First-principles data

a free-standing (110) film of 6 cation layers cut from tetragonal (P42/nmc) ZrO2, indexed on a 3.6 × 3.6 × 5.2 Å cell, with 2 NH3 taken up on each face per 26 Å² cell by HSE06 on r²SCAN+rVV10 geometries (remark: this method missed its lab check; it may have no barrier to the lower form; sensitive to the arrangement of H; only metastable; the k-mesh can miss a band edge) => bulk-referenced ionization potential (average of the two surfaces) 6.16 eV
slab model of the tetragonal HfO<sub>2</sub> (112) surface (P42/nmc, free-standing, 8 cation layers), indices w.r.t. 3.6×3.6×5.2 Å cell, 1×2 in-plane repeat, clean by r²SCAN+rVV10 (remark: not checked against measurements; it may have no barrier to the lower form; only metastable; the k-mesh can miss a band edge) => ionisation energy (mean of both faces) 6.34 eV, electron affinity E<sub>vac</sub> − E<sub>C</sub> (avg. of both sides) 2.22 eV, calculated energy gap (counting any surface states) 4.1 eV